DFT results

crystal	case	functional	average AIM (Bader) charge of Gd [e]	average AIM (Bader) charge of Hf [e]	average AIM (Bader) charge of Zr [e]	average AIM (Bader) charge of O [e]	average AIM (Bader) charge of F [e]
cation–anion co-doped tetragonal Hf0.5Zr0.5O2 (P42/nmc) with Gd on 12.5% of cation sites and F on 6.25% of anion sites	stress-free, one quasi-random Hf14Zr14Gd4O60F4 cell	r²SCAN+rVV10	2.22	2.73	2.70	-1.36	-0.81